hydroxylated anatase TiO2(001) at a terminal OH coverage of 4.7 nm⁻², surface O atom (bonded to H and Ti, and to Ga of the adsorbate; donating an H bond to O; 0.1 Å below the adsorbate-free surface's top heavy atom) beside intact adsorbed GaMe3, surface coverage 0.78 nm⁻² by PBEsol ΔSCF on r²SCAN+rVV10 geometries (remark: its lab check passed, but had no case like this; the real surface's full reconstruction is left out) → BE(O 1s) relative to E_vac of the surface prior to adsorption (single-line experimental calibration) 536.52 eV, binding energy offset of the oxygen 1s photoemission peak from the substrate's own peak 0.83 eV
bare monoclinic ZrO2(-111), surface O atom (bonded to 2 Zr, and to Si of the adsorbate; 0.2 Å above the adsorbate-free surface's top heavy atom) beside reacted SiH3Cl (split into SiH3 (on O) and Cl (on Zr)), coverage 0.75 per nm² by r²SCAN ΔSCF on r²SCAN+rVV10 geometries (remark: its lab check passed, but had no case like this; other products may be lower) → BE(O 1s) relative to E_vac of the surface prior to adsorption (single-line experimental calibration) 536.20 eV, binding energy offset of the oxygen 1s photoemission peak from the substrate's own peak 1.05 eV, ΔBE_initial(O 1s) vs. substrate peak 0.27 eV, O 1s XPS shift due to final-state effects, measured from the substrate's own peak 0.78 eV